First-principles data

The initial uptake of MoCl5 with no inhibitor on bare C54-TiSi₂(001) vs. a-SiO₂ (4.1 OH/nm²) (partial pressure of the precursor: 10 Pa) was studied in transition-state theory on optB88-vdW//r2SCAN+rVV10 (no better than guessing on published processes) (remark: r2SCAN+rVV10 missed its lab check on sticking probabilities; first steps on ideal surfaces, not a film's selectivity; one patch of a glass that a learned potential made; the slab has a lower form; this approach missed its lab check on selectivity; uptake on SiO2 may be too low; uptake on TiSi2(001) may be too high), where its decimal log of the ratio of uptake rates on TiSi₂(001) and on SiO₂ at 250 °C equals 0.0, its decimal log of the ratio of uptake rates on TiSi₂(001) and on SiO₂ at 400 °C equals 0.4 and its decimal log of the ratio of uptake rates on TiSi₂(001) and on SiO₂ at 550 °C equals 1.0.